Relaxed structures from a DFT study of these cases:
- P on Si's site with added H near the interface of SiO2 on Si(001) (model 3)
- P on Si's site near the interface of SiO2 on Si(001) (model 3)

They can include metastable forms and reference structures, such as a clean host or a free molecule. Learned potentials proposed many of the starting structures, and made any amorphous part.

A periodic cell (H6O69PSi132, charge +1), relaxed in HSE06:
208
Lattice="10.8886 0 0 0 10.8886 0 0.5359 0.1607 30.0152" pbc="T T T"
O 2.821 8.18 0.182
O 8.317 2.703 0.277
Si 4.41 4.109 0.637
Si 1.667 7.088 0.622
Si 3.938 9.303 0.647
Si 1.293 1.27 0.725
Si 7.25 1.556 0.787
Si 7.465 7.372 0.799
Si 9.154 9.097 0.763
Si 9.434 3.768 0.854
Si 2.834 5.407 1.864
Si 2.828 0.017 1.988
Si 8.328 5.511 1.996
Si 0.099 8.196 1.984
Si 5.585 8.202 1.961
Si 5.675 2.764 2.066
Si 8.304 10.839 2.11
Si 0.051 2.606 2.184
Si 4.227 1.379 3.336
Si 1.496 4.079 3.325
Si 4.228 6.758 3.277
Si 6.981 4.156 3.415
Si 9.721 6.784 3.392
Si 1.458 9.556 3.364
Si 6.846 9.561 3.419
Si 9.635 1.26 3.529
Si 2.857 8.145 4.646
Si 2.858 2.733 4.697
Si 0.172 5.425 4.741
Si 5.559 5.465 4.735
Si 8.283 8.163 4.695
Si 5.535 0.037 4.769
Si 8.296 2.73 4.766
Si 0.146 10.84 4.825
Si 1.506 1.372 6.094
Si 6.918 1.385 6.114
Si 4.206 4.09 6.081
Si 9.687 4.07 6.1
Si 1.523 6.808 6.07
Si 6.932 6.822 6.086
Si 4.178 9.514 6.065
Si 9.63 9.49 6.114
Si 5.563 2.744 7.449
Si 8.302 5.438 7.421
Si 11.02 8.139 7.432
Si 5.561 8.186 7.438
Si 2.84 10.88 7.437
Si 0.144 2.712 7.467
Si 2.859 5.452 7.453
Si 8.285 10.89 7.454
Si 4.2 1.371 8.775
Si 9.653 1.355 8.822
Si 1.503 4.079 8.816
Si 6.944 4.092 8.797
Si 4.216 6.821 8.816
Si 9.666 6.78 8.785
Si 1.47 9.521 8.789
Si 6.91 9.545 8.816
Si 8.291 8.14 10.115
Si 2.878 2.719 10.165
Si 8.284 2.729 10.172
Si 11.013 5.427 10.156
Si 5.596 5.453 10.153
Si 2.834 8.184 10.162
Si 5.539 10.935 10.151
Si 11.015 10.871 10.164
Si 1.515 1.349 11.499
Si 6.889 1.397 11.537
Si 4.249 4.102 11.523
Si 9.662 4.073 11.537
Si 1.493 6.775 11.504
Si 6.943 6.808 11.523
Si 9.623 9.49 11.476
Si 4.181 9.589 11.505
Si 11.059 2.707 12.835
Si 10.95 8.086 12.814
Si 5.573 8.229 12.792
Si 8.21 10.827 12.792
Si 2.898 5.449 12.869
Si 8.314 5.454 12.915
Si 2.85 10.929 12.927
Si 5.556 2.77 12.973
Si 9.593 1.316 14.025
Si 1.429 9.44 14.114
Si 1.552 4.056 14.199
Si 4.278 6.886 14.162
Si 6.875 9.521 14.239
P 6.961 4.161 14.307
Si 9.65 6.798 14.333
Si 4.191 1.413 14.392
Si 10.871 10.758 15.367
Si 8.353 2.679 15.473
Si 2.82 8.169 15.498
Si 11.105 5.396 15.558
Si 5.756 5.744 15.616
Si 8.236 8.192 15.633
Si 2.999 2.97 15.747
Si 5.563 10.884 15.662
O 1.038 0.882 16.102
Si 10.071 3.672 16.726
Si 4.206 4.598 16.84
Si 7.225 1.156 16.892
Si 1.791 6.565 16.864
Si 3.993 9.616 16.884
Si 9.387 9.762 16.874
Si 0.768 2.015 17.227
O 2.271 2.64 17.229
Si 6.914 7.103 17.245
O 3.041 5.63 17.369
O 8.351 10.948 17.363
H 3.077 10.551 17.591
O 5.022 4.012 18.108
H 9.635 4.059 18.076
O 6.743 2.014 18.183
O 1.055 7.205 18.159
O 9.977 8.992 18.19
Si 5.359 8.515 18.381
O 11.132 1.258 18.545
Si 6.301 3.406 18.878
O 7.546 4.451 18.897
O 9.548 6.446 18.931
Si 10.608 7.683 18.927
Si 7.985 6.008 19.142
O 5.983 9.795 19.215
O 4.768 7.493 19.519
Si 10.896 1.245 20.145
O 5.818 3.113 20.364
O 11.048 8.137 20.406
O 9.314 1.18 20.522
O 4.672 0.774 20.724
O 0.661 2.601 20.683
O 7.722 6.297 20.723
Si 5.651 10.382 20.703
O 0.689 10.774 20.712
O 3.245 2.929 21.019
Si 4.562 7.649 21.131
Si 4.709 2.315 21.225
O 7.038 10.859 21.342
O 1.595 4.946 21.419
Si 10.935 9.435 21.368
O 3.043 7.234 21.47
O 4.908 9.188 21.51
Si 8.588 0.228 21.63
Si 1.779 3.329 21.585
O 9.354 9.694 21.611
O 5.534 6.684 21.97
Si 7.018 6.093 22.181
Si 2.332 6.062 22.329
O 6.963 4.536 22.632
O 5.223 2.484 22.747
O 0.787 9.161 22.762
O 8.732 0.91 23.072
O 1.52 2.801 23.081
O 3.473 5.246 23.128
O 1.345 6.704 23.422
O 7.737 6.931 23.36
Si 6.196 3.469 23.594
H 1.945 3.22 23.834
Si 0.668 8.072 23.947
O 10.025 7.753 24.254
O 7.21 2.541 24.432
Si 8.086 1.186 24.518
O 5.316 4.307 24.659
Si 3.915 5.096 24.664
Si 8.596 7.21 24.706
O 7.176 10.794 24.952
O 2.728 4.203 25.323
O 4.07 6.544 25.341
O 1.366 8.638 25.266
O 9.317 1.432 25.531
O 8.752 5.815 25.528
O 7.95 8.355 25.66
O 5.437 8.808 25.749
Si 6.879 9.539 25.941
H 2.844 10.594 25.886
O 0.761 2.673 26.179
Si 4.54 7.637 26.439
Si 2.146 9.429 26.439
Si 2.035 3.553 26.629
Si 10.156 2.223 26.654
O 9.362 3.602 26.994
Si 8.982 5.182 27
O 3.234 8.371 27.052
O 3.133 2.613 27.342
O 5.317 4.13 27.435
O 6.924 10.159 27.445
O 1.63 4.756 27.616
O 5.388 6.812 27.555
O 1.089 9.942 27.557
O 10.194 6.013 27.713
O 5.376 1.429 27.769
O 7.612 5.368 27.828
O 10.347 1.17 27.878
Si 4.58 2.808 28.026
Si 6.031 5.431 28.11
Si 6.156 0.212 28.513
Si 0.582 5.511 28.579
Si 11.027 10.755 28.577
O 9.929 9.733 29.207
O 1.387 6.701 29.318
O 5.106 10.178 29.333
H 7.719 7.281 29.385
O 7.214 0.909 29.508
O 4.413 3.114 29.61
O 10.906 4.447 29.645
O 5.782 5.341 29.717
H 2.385 2.376 29.773
O 0.967 0.338 29.879

A periodic cell (H6O69PSi132, net moment 1 μB), relaxed in HSE06:
208
Lattice="10.8886 0 0 0 10.8886 0 0.5359 0.1607 30.0152" pbc="T T T"
O 2.821 8.175 0.182
O 8.317 2.696 0.279
Si 4.41 4.107 0.646
Si 1.668 7.083 0.632
Si 1.296 1.267 0.735
Si 3.938 9.298 0.654
Si 7.248 1.552 0.796
Si 7.467 7.367 0.807
Si 9.155 9.095 0.772
Si 9.434 3.762 0.861
Si 2.834 5.403 1.874
Si 8.328 5.504 2.004
Si 0.099 8.191 1.992
Si 5.584 8.196 1.968
Si 2.827 10.898 1.997
Si 5.674 2.76 2.073
Si 8.302 10.834 2.118
Si 0.05 2.599 2.192
Si 4.227 1.372 3.345
Si 1.496 4.071 3.335
Si 4.229 6.752 3.288
Si 6.982 4.147 3.424
Si 9.721 6.777 3.4
Si 1.458 9.548 3.375
Si 6.846 9.554 3.429
Si 9.635 1.253 3.538
Si 2.858 2.725 4.708
Si 5.559 5.456 4.744
Si 2.857 8.137 4.66
Si 8.282 8.154 4.705
Si 5.534 0.029 4.779
Si 8.296 2.72 4.778
Si 0.172 5.417 4.751
Si 0.145 10.832 4.836
Si 1.506 1.363 6.105
Si 6.918 1.374 6.127
Si 4.206 4.083 6.093
Si 9.688 4.06 6.112
Si 1.522 6.797 6.084
Si 6.932 6.811 6.096
Si 4.178 9.507 6.077
Si 9.629 9.479 6.126
Si 8.303 5.427 7.433
Si 11.017 8.127 7.446
Si 5.561 8.173 7.447
Si 2.841 10.873 7.45
Si 0.145 2.703 7.48
Si 5.564 2.736 7.46
Si 2.857 5.441 7.467
Si 8.284 10.876 7.468
Si 9.653 1.344 8.832
Si 4.205 1.363 8.787
Si 1.503 4.067 8.833
Si 6.946 4.081 8.809
Si 4.216 6.811 8.829
Si 9.666 6.765 8.802
Si 1.47 9.51 8.8
Si 6.91 9.524 8.829
Si 8.287 8.118 10.131
Si 2.886 2.712 10.178
Si 8.287 2.716 10.18
Si 5.597 5.444 10.163
Si 11.011 5.411 10.174
Si 2.833 8.175 10.173
Si 5.542 10.923 10.155
Si 11.015 10.859 10.172
Si 1.519 1.338 11.5
Si 6.886 1.385 11.535
Si 4.26 4.089 11.538
Si 1.495 6.763 11.516
Si 6.939 6.79 11.546
Si 9.624 9.472 11.48
Si 4.178 9.587 11.51
Si 9.654 4.059 11.554
Si 11.065 2.693 12.827
Si 10.947 8.074 12.819
Si 5.563 8.222 12.788
Si 8.215 10.814 12.782
Si 8.298 5.426 12.93
Si 2.91 5.452 12.871
Si 2.847 10.92 12.93
Si 5.574 2.748 12.96
Si 9.62 1.278 14.008
Si 1.421 9.432 14.116
Si 1.559 4.049 14.187
Si 4.258 6.914 14.175
Si 6.873 9.513 14.229
P 6.963 4.122 14.315
Si 9.64 6.784 14.33
Si 4.194 1.411 14.378
Si 8.384 2.636 15.407
Si 10.873 10.741 15.352
Si 11.107 5.39 15.542
Si 2.809 8.181 15.493
Si 5.754 5.807 15.587
Si 8.232 8.185 15.625
Si 5.569 10.888 15.646
Si 3.019 2.981 15.732
O 1.036 0.866 16.099
Si 10.067 3.654 16.687
Si 4.222 4.636 16.806
Si 1.79 6.563 16.849
Si 7.248 1.16 16.856
Si 3.998 9.624 16.87
Si 9.383 9.759 16.855
Si 0.774 2.019 17.201
O 2.282 2.634 17.207
Si 6.894 7.132 17.245
O 3.026 5.62 17.368
O 8.346 10.936 17.366
H 3.094 10.567 17.582
H 9.603 4.042 18.028
O 6.76 2.034 18.142
O 5.031 4.035 18.082
O 1.053 7.198 18.153
O 9.978 8.996 18.18
Si 5.365 8.539 18.378
O 11.145 1.282 18.541
Si 6.306 3.417 18.84
O 7.549 4.463 18.903
O 9.543 6.45 18.929
Si 10.606 7.684 18.906
Si 7.974 6.027 19.122
O 5.973 9.821 19.229
O 4.768 7.522 19.529
Si 10.893 1.26 20.131
O 5.817 3.106 20.33
O 11.044 8.141 20.393
O 9.31 1.198 20.518
O 4.648 0.783 20.737
O 0.653 2.61 20.696
O 7.717 6.319 20.713
Si 5.64 10.402 20.709
O 0.676 10.784 20.704
O 3.244 2.957 21.004
Si 4.568 7.67 21.135
Si 4.705 2.334 21.2
Si 10.919 9.441 21.343
O 1.589 4.962 21.426
O 7.024 10.898 21.353
O 3.049 7.252 21.483
O 4.913 9.206 21.533
Si 8.582 0.24 21.615
Si 1.779 3.343 21.578
O 9.336 9.7 21.584
O 5.535 6.703 21.984
Si 7.022 6.111 22.168
Si 2.332 6.078 22.329
O 6.967 4.554 22.625
O 5.217 2.511 22.726
O 0.761 9.171 22.747
O 8.746 0.898 23.071
O 1.538 2.812 23.079
O 3.468 5.255 23.131
O 1.344 6.72 23.424
O 7.753 6.939 23.354
Si 6.197 3.482 23.575
H 1.971 3.235 23.825
Si 0.667 8.091 23.938
O 10.033 7.766 24.282
O 7.21 2.545 24.408
Si 8.086 1.19 24.506
O 5.321 4.312 24.653
Si 3.92 5.1 24.662
Si 8.598 7.217 24.706
O 7.172 10.804 24.954
O 1.384 8.674 25.241
O 2.737 4.207 25.328
O 4.076 6.546 25.343
O 9.312 1.442 25.527
O 8.75 5.823 25.531
O 7.941 8.36 25.656
O 5.432 8.816 25.756
Si 6.875 9.547 25.941
H 2.86 10.61 25.916
O 0.76 2.675 26.177
Si 4.538 7.64 26.442
Si 2.149 9.439 26.439
Si 2.035 3.556 26.629
Si 10.154 2.226 26.651
O 9.363 3.607 26.991
Si 8.98 5.187 27.002
O 3.226 8.369 27.05
O 3.13 2.614 27.345
O 5.313 4.131 27.435
O 6.922 10.164 27.446
O 1.079 9.938 27.55
O 1.624 4.758 27.614
O 5.386 6.814 27.559
O 10.191 6.014 27.719
O 5.372 1.428 27.772
O 7.607 5.367 27.827
O 10.344 1.169 27.871
Si 4.577 2.809 28.03
Si 6.028 5.431 28.114
Si 6.153 0.212 28.519
Si 0.579 5.508 28.585
Si 11.025 10.756 28.577
O 9.93 9.737 29.213
O 1.387 6.695 29.324
O 5.104 10.175 29.335
H 7.721 7.279 29.391
O 7.212 0.91 29.51
O 4.414 3.115 29.612
O 10.902 4.439 29.644
O 5.78 5.338 29.719
H 2.393 2.377 29.79
O 0.977 0.344 29.867

A periodic cell (H6O69PSi132, charge -1), relaxed in HSE06:
208
Lattice="10.8886 0 0 0 10.8886 0 0.5359 0.1607 30.0152" pbc="T T T"
O 2.82 8.175 0.188
O 8.315 2.695 0.289
Si 4.416 4.109 0.661
Si 1.669 7.084 0.65
Si 3.937 9.297 0.67
Si 1.299 1.27 0.751
Si 7.249 1.551 0.816
Si 7.47 7.369 0.827
Si 9.157 9.096 0.791
Si 9.43 3.761 0.879
Si 2.836 5.402 1.888
Si 8.329 5.504 2.024
Si 0.1 8.191 2.011
Si 5.584 8.198 1.985
Si 2.826 10.897 2.014
Si 5.675 2.76 2.091
Si 8.303 10.834 2.137
Si 0.046 2.596 2.207
Si 1.497 4.068 3.349
Si 4.23 6.752 3.306
Si 4.228 1.371 3.363
Si 6.983 4.147 3.446
Si 9.724 6.776 3.421
Si 1.46 9.547 3.396
Si 6.846 9.553 3.447
Si 9.634 1.252 3.558
Si 2.859 2.724 4.724
Si 2.859 8.135 4.678
Si 8.283 8.152 4.721
Si 5.536 0.029 4.796
Si 8.297 2.719 4.796
Si 0.175 5.413 4.767
Si 5.559 5.457 4.762
Si 0.145 10.83 4.855
Si 1.508 1.362 6.123
Si 6.92 1.373 6.145
Si 4.205 4.083 6.11
Si 9.692 4.057 6.129
Si 1.525 6.794 6.101
Si 6.934 6.812 6.115
Si 4.181 9.505 6.095
Si 9.629 9.476 6.145
Si 8.306 5.425 7.445
Si 0.148 2.702 7.494
Si 5.566 2.735 7.47
Si 2.859 5.44 7.482
Si 11.018 8.122 7.457
Si 5.562 8.172 7.462
Si 2.845 10.871 7.462
Si 8.284 10.873 7.484
Si 9.655 1.343 8.844
Si 4.209 1.364 8.797
Si 1.505 4.065 8.849
Si 6.949 4.077 8.818
Si 4.219 6.81 8.843
Si 9.669 6.761 8.816
Si 1.473 9.506 8.808
Si 6.912 9.52 8.847
Si 8.289 8.111 10.134
Si 2.894 2.711 10.18
Si 8.289 2.713 10.18
Si 5.601 5.443 10.163
Si 11.01 5.407 10.18
Si 2.834 8.174 10.175
Si 5.545 10.928 10.16
Si 11.016 10.854 10.171
Si 1.523 1.335 11.492
Si 6.884 1.393 11.539
Si 4.267 4.086 11.536
Si 1.498 6.761 11.517
Si 9.626 9.467 11.479
Si 4.175 9.593 11.508
Si 9.651 4.055 11.556
Si 6.941 6.786 11.551
Si 11.067 2.686 12.807
Si 10.946 8.072 12.807
Si 5.558 8.222 12.77
Si 8.218 10.811 12.766
Si 5.574 2.745 12.948
Si 8.298 5.422 12.919
Si 2.917 5.452 12.856
Si 2.844 10.921 12.919
Si 9.633 1.263 13.988
Si 1.416 9.432 14.104
Si 1.564 4.045 14.163
Si 4.25 6.926 14.161
Si 6.868 9.512 14.211
P 6.965 4.113 14.303
Si 9.639 6.781 14.314
Si 4.189 1.414 14.363
Si 10.869 10.732 15.334
Si 8.394 2.622 15.365
Si 11.111 5.388 15.514
Si 2.805 8.187 15.476
Si 5.752 5.823 15.552
Si 8.225 8.179 15.602
Si 5.569 10.893 15.624
Si 3.021 2.986 15.711
O 1.029 0.848 16.106
Si 10.062 3.652 16.651
Si 7.256 1.162 16.825
Si 4.225 4.65 16.774
Si 1.788 6.563 16.823
Si 3.999 9.627 16.85
Si 9.373 9.754 16.829
Si 0.769 2.025 17.179
O 2.278 2.637 17.186
Si 6.885 7.132 17.226
O 3.022 5.62 17.353
O 8.339 10.931 17.354
H 3.103 10.568 17.576
H 9.59 4.042 17.991
O 6.766 2.038 18.116
O 5.032 4.044 18.056
O 1.046 7.193 18.133
O 9.969 8.996 18.165
Si 5.365 8.537 18.357
O 11.147 1.312 18.541
Si 6.303 3.419 18.809
O 7.545 4.464 18.904
O 9.539 6.45 18.924
Si 10.6 7.683 18.88
Si 7.966 6.032 19.101
O 5.971 9.816 19.225
O 4.761 7.526 19.519
Si 10.885 1.265 20.121
O 5.807 3.104 20.302
O 11.043 8.139 20.372
O 9.303 1.195 20.513
O 4.645 0.781 20.732
O 0.638 2.604 20.724
O 7.714 6.323 20.702
Si 5.635 10.397 20.699
O 0.668 10.785 20.692
O 3.237 2.954 21.001
Si 4.564 7.67 21.12
Si 4.704 2.334 21.18
Si 10.914 9.437 21.321
O 1.584 4.958 21.434
O 7.018 10.889 21.355
O 3.047 7.247 21.48
O 4.906 9.205 21.529
Si 8.577 0.234 21.606
Si 1.776 3.338 21.584
O 9.332 9.694 21.573
O 5.532 6.705 21.976
Si 7.021 6.116 22.153
Si 2.33 6.077 22.329
O 6.967 4.559 22.62
O 5.221 2.515 22.706
O 0.756 9.168 22.728
O 8.743 0.886 23.068
O 1.551 2.816 23.093
O 3.465 5.255 23.136
O 7.748 6.94 23.35
O 1.345 6.723 23.426
Si 6.196 3.482 23.561
H 1.988 3.247 23.83
Si 0.663 8.097 23.927
O 10.029 7.773 24.275
O 7.21 2.543 24.394
Si 8.088 1.19 24.501
O 5.317 4.301 24.648
Si 3.922 5.1 24.664
Si 8.595 7.22 24.7
O 7.173 10.808 24.964
O 1.38 8.688 25.229
O 2.736 4.22 25.342
O 4.09 6.548 25.34
O 9.316 1.451 25.518
O 8.755 5.829 25.529
O 7.939 8.362 25.655
O 5.431 8.821 25.77
H 2.861 10.609 25.925
Si 6.877 9.55 25.952
O 0.765 2.678 26.19
Si 4.538 7.639 26.447
Si 2.142 9.438 26.438
Si 2.04 3.559 26.643
Si 10.154 2.228 26.652
O 9.361 3.61 26.988
Si 8.985 5.192 27.002
O 3.216 8.36 27.043
O 3.141 2.616 27.347
O 5.324 4.13 27.439
O 1.069 9.936 27.544
O 6.926 10.165 27.456
O 1.63 4.753 27.637
O 5.381 6.812 27.566
O 10.201 6.014 27.715
O 5.376 1.426 27.782
O 7.611 5.378 27.824
O 10.334 1.164 27.867
Si 4.586 2.81 28.04
Si 6.032 5.432 28.123
Si 6.154 0.21 28.535
Si 0.579 5.508 28.602
Si 11.025 10.758 28.583
O 9.937 9.742 29.228
O 1.384 6.696 29.338
O 5.104 10.171 29.343
H 7.724 7.28 29.41
O 7.212 0.909 29.524
O 4.421 3.121 29.617
O 10.886 4.44 29.65
O 5.787 5.337 29.725
H 2.403 2.392 29.821
O 0.995 0.36 29.85

A periodic cell (H7O69PSi132), relaxed in r2SCAN:
209
Lattice="10.8886 0 0 0 10.8886 0 0.5359 0.1607 30.0152" pbc="T T T"
O 2.837 8.154 0.143
O 8.349 2.67 0.233
Si 4.41 4.094 0.635
Si 1.679 7.069 0.601
Si 3.952 9.28 0.619
Si 1.305 1.239 0.714
Si 7.472 7.335 0.748
Si 9.15 9.066 0.721
Si 7.266 1.539 0.76
Si 9.468 3.736 0.815
Si 2.833 5.38 1.85
Si 8.349 5.476 1.946
Si 0.104 8.172 1.949
Si 5.599 8.165 1.925
Si 5.693 2.737 2.038
Si 2.85 10.877 1.965
Si 8.311 10.805 2.076
Si 0.072 2.58 2.166
Si 4.255 1.339 3.312
Si 1.514 4.041 3.316
Si 4.249 6.718 3.252
Si 1.477 9.514 3.333
Si 7.016 4.109 3.378
Si 9.74 6.742 3.356
Si 6.865 9.515 3.393
Si 9.657 1.213 3.495
Si 2.873 8.098 4.622
Si 2.882 2.683 4.677
Si 8.319 2.675 4.74
Si 0.182 5.381 4.722
Si 5.586 5.405 4.696
Si 8.302 8.11 4.67
Si 5.553 10.875 4.747
Si 0.165 10.789 4.797
Si 4.198 9.457 6.042
Si 1.53 1.312 6.067
Si 6.945 1.325 6.093
Si 4.24 4.034 6.056
Si 9.71 4.008 6.079
Si 6.959 6.746 6.052
Si 1.543 6.754 6.052
Si 9.657 9.429 6.091
Si 0.171 2.646 7.442
Si 5.591 2.68 7.432
Si 2.886 5.389 7.426
Si 8.328 5.37 7.407
Si 0.153 8.079 7.424
Si 5.576 8.093 7.392
Si 2.858 10.817 7.419
Si 8.308 10.817 7.433
Si 4.233 1.294 8.753
Si 9.683 1.283 8.797
Si 1.545 4.002 8.786
Si 6.969 4.027 8.788
Si 9.706 6.696 8.778
Si 4.231 6.755 8.804
Si 6.94 9.419 8.758
Si 1.495 9.458 8.787
Si 2.913 2.647 10.149
Si 8.32 2.651 10.148
Si 0.186 5.344 10.142
Si 5.607 5.386 10.144
Si 8.308 8.036 10.105
Si 5.56 10.784 10.07
Si 2.851 8.114 10.171
Si 11.035 10.802 10.162
Si 6.915 1.222 11.405
Si 1.551 1.282 11.491
Si 4.286 4.013 11.521
Si 9.711 4.007 11.509
Si 1.536 6.69 11.532
Si 6.961 6.714 11.536
Si 9.65 9.384 11.457
Si 4.209 9.511 11.512
Si 8.242 10.735 12.747
Si 5.628 2.566 12.812
Si 11.107 2.647 12.831
Si 10.943 7.982 12.837
Si 5.606 8.163 12.818
Si 8.297 5.286 12.892
Si 2.978 5.393 12.918
Si 2.864 10.857 12.942
Si 9.671 1.177 13.973
P 7.003 3.82 14.069
Si 1.428 9.353 14.132
Si 1.564 4.042 14.216
Si 6.889 9.503 14.247
Si 9.573 6.706 14.338
Si 4.309 6.887 14.256
Si 4.218 1.401 14.35
Si 8.396 2.545 15.311
Si 10.913 10.694 15.38
Si 11.069 5.371 15.574
Si 2.812 8.136 15.55
Si 3.079 3.024 15.741
H 6.796 5.355 15.654
Si 8.24 8.197 15.664
Si 5.565 10.888 15.659
O 1.06 0.875 16.069
Si 5.622 6.15 16.061
Si 10.022 3.604 16.663
Si 7.254 1.184 16.848
Si 1.723 6.55 16.92
Si 3.959 9.664 16.89
Si 9.39 9.783 16.894
Si 4.153 4.689 17
Si 0.794 2.019 17.185
O 2.309 2.629 17.198
O 8.348 10.965 17.389
O 2.844 5.533 17.547
Si 6.911 7.457 17.486
H 3.021 10.645 17.502
H 9.482 3.967 17.988
O 6.802 2.126 18.102
O 1.012 7.29 18.181
O 4.919 3.985 18.252
O 9.916 9.045 18.264
O 11.171 1.267 18.527
Si 5.343 8.781 18.511
Si 6.298 3.445 18.89
O 7.464 4.584 18.915
O 9.539 6.463 18.956
Si 10.567 7.728 18.964
Si 7.949 6.124 19.187
O 5.83 10.101 19.356
O 4.765 7.701 19.622
Si 10.92 1.306 20.122
O 5.922 3.04 20.399
O 9.336 1.283 20.529
O 10.999 8.176 20.458
O 0.718 2.667 20.629
O 0.676 10.828 20.73
O 7.757 6.388 20.789
Si 5.598 10.539 20.896
O 4.548 0.862 21.018
O 3.304 3.141 20.972
Si 4.588 7.762 21.235
Si 4.714 2.446 21.293
O 7.017 0.166 21.447
O 1.582 5.056 21.413
Si 10.897 9.499 21.386
Si 1.809 3.436 21.532
O 3.059 7.354 21.561
O 9.316 9.796 21.628
Si 8.594 0.359 21.651
O 4.986 9.269 21.704
O 5.537 6.723 22.024
Si 7.041 6.173 22.227
Si 2.332 6.143 22.351
O 7.037 4.613 22.685
O 5.175 2.687 22.824
O 0.748 9.228 22.786
O 1.57 2.865 23.022
O 8.786 1.036 23.1
O 3.467 5.297 23.14
O 7.747 7.032 23.402
O 1.334 6.757 23.454
Si 6.227 3.589 23.656
H 2.034 3.254 23.772
Si 0.679 8.137 23.972
O 10.049 7.816 24.342
Si 8.079 1.237 24.532
O 7.194 2.596 24.486
O 5.381 4.486 24.709
Si 3.916 5.158 24.675
Si 8.612 7.26 24.749
O 7.171 10.815 24.904
O 2.776 4.178 25.302
O 1.431 8.711 25.262
O 3.971 6.605 25.374
O 8.753 5.84 25.536
O 9.281 1.431 25.593
O 7.96 8.389 25.715
O 5.437 8.825 25.716
Si 6.874 9.572 25.917
H 2.879 10.675 25.924
O 0.75 2.675 26.142
Si 4.53 7.683 26.447
Si 2.179 9.501 26.454
Si 2.027 3.557 26.593
Si 10.156 2.241 26.674
O 9.374 3.627 27.005
Si 8.97 5.201 27.009
O 3.263 8.455 27.097
O 3.094 2.611 27.349
O 5.262 4.149 27.426
O 6.918 10.198 27.412
O 1.607 4.793 27.534
O 5.386 6.835 27.543
O 1.096 9.99 27.553
O 5.353 1.44 27.745
O 10.163 6.04 27.746
O 7.582 5.351 27.814
O 10.369 1.215 27.919
Si 4.547 2.812 28.021
Si 6.003 5.439 28.099
Si 6.141 0.227 28.49
Si 0.583 5.51 28.553
Si 11.018 10.766 28.588
O 9.909 9.723 29.161
O 1.402 6.693 29.286
H 7.716 7.262 29.331
O 5.102 10.171 29.298
O 7.215 0.916 29.47
O 4.403 3.098 29.609
O 10.95 4.4 29.599
H 2.361 2.31 29.708
O 5.763 5.342 29.707
O 0.938 0.291 29.922
